Computed values

Within RPBE//r2SCAN+rVV10, the reaction Sc(HCOO)* + 2 F* → Sc vacancy + ScF2(HCOO)(g) at a top Sc atom (originally bonded to 6 F) on sixfold-coordinated site on ScF3(100) (1.62 nm² supercell) (remark: not checked against measurements; includes a rearrangement of the surface; the vacancy's form may be peculiar to r2SCAN+rVV10) is found to have an E_des of the etch product of 4.24 eV. The reaction HfBr4* → HfBr4(g) at the added Hf atom (originally bonded to 6 F) on HfF4(100) with a single extra HfF4 formula unit (1.52 nm² supercell) was studied in HSE06-D3(BJ)//r2SCAN+rVV10 (remark: not checked against measurements; a state may be metastable), where its E_des of the etch product equals 1.40 eV. Within r2SCAN+rVV10, the reaction Al(dmae)3* → Al vacancy + Al(dmae)3(g) (dmae = 2-dimethylaminoethoxide) at a top Al atom (originally bonded to 5 F) on α-AlF3(01-12), five-coordinated site (1.92 nm² supercell) (remark: not checked against measurements; a state may be metastable; crowded by its periodic images) is found to have an E_des of the etch product of 6.73 eV. The reaction Ga(CF3COO)3* → Ga vacancy + Ga(CF3COO)3(g) at a top Ga atom (originally bonded to 3 F and 2 O) on fluorinated β-Ga2O3(010), with 11.6 F per nm² (1.37 nm² cell) was studied in HSE06-D3(BJ)//r2SCAN+rVV10 (remark: not checked against measurements; a state may be metastable; the surface is metastable, as it has a lower form), where its E_des of the etch product equals 4.87 eV. The reaction YCl3(PMe3)2* + 3 H* (on O) → Y vacancy holding 3 H + YCl3(PMe3)2(g) at a top Y atom (originally bonded to 5 O) on bare bixbyite-type Y2O3(111) (1.94 nm² supercell) was studied in r2SCAN+rVV10 (remark: not checked against measurements; a state may be metastable), where its E_des of the etch product equals 6.16 eV. The reaction Ga(NMe2)2* + F* → GaF(NMe2)2(g) at the added Ga atom (originally bonded to 6 F) on GaF3(01-12) with a single extra GaF3 formula unit (2.01 nm² supercell) was studied in HSE06-D3(BJ)//r2SCAN+rVV10 (remark: not checked against measurements; a state may be metastable), where its E_des of the etch product equals 3.86 eV. Within r2SCAN+rVV10, the reaction SnI4* → Sn vacancy + SnI4(g) at a top Sn atom (originally bonded to 6 F) on SnF4(001) (1.65 nm² cell) (remark: not checked against measurements; a state may be metastable) is found to have an E_des of the etch product of 1.82 eV. Within HSE06-D3(BJ)//r2SCAN+rVV10, the reaction In(CH3COO)2* + F* → In vacancy + InF(CH3COO)2(g) at a top In atom (originally bonded to 3 O and 3 F) on fluorinated bixbyite In2O3(111) with 3.4 F/nm² (1.78 nm² supercell) (remark: not checked against measurements; a state may be metastable) is found to have an E_des of the etch product of 5.48 eV. The reaction Pd(DME)* + 2 Cl* → Pd vacancy + PdCl2(DME)(g) (DME = 1,2-dimethoxyethane) at a top Pd atom (originally bonded to 4 Cl) on α-PdCl2 (110) surface (1.55 nm² supercell) was studied in HSE06-D3(BJ)//r2SCAN+rVV10 (remark: not checked against measurements; a state may be metastable), where its E_des of the etch product equals 3.32 eV. The reaction Zr(C2H5)4* → Zr vacancy + Zr(C2H5)4(g) at a top Zr atom (originally bonded to 6 F; already out on the surface, 6.4 Å from its lattice site) on fluorinated m-ZrO2(-111) with 18.0 F/nm² (for a reconstructed variant of the surface, lateral cell area 1.33 nm²) was studied in HSE06-D3(BJ)//r2SCAN+rVV10 (remark: not checked against measurements; includes a rearrangement of the surface; the surface has many rebuilt forms, and lower ones may exist; the surface is metastable, as it has a lower form), where its E_des of the etch product equals 2.32 eV. The reaction Sn(tfac)* + 3 F* → Sn vacancy + SnF3(tfac)(g) (tfac = trifluoroacetylacetonate) at a top Sn atom (originally bonded to 5 O and 1 F) on fluorinated rutile SnO2(110) surface with F coverage of 9.3 nm⁻² (1.29 nm² supercell) was studied in rev-vdW-DF2//r2SCAN+rVV10 (remark: not checked against measurements; sensitive to the slab's thickness), where its E_des of the etch product equals 4.15 eV. Within RPBE//r2SCAN+rVV10, the reaction La(CF3COO)3* → La vacancy + La(CF3COO)3(g) at a top La atom (originally bonded to 8 Cl) on LaCl3(10-10) (1.96 nm² cell) (remark: not checked against measurements) is found to have an E_des of the etch product of 1.32 eV.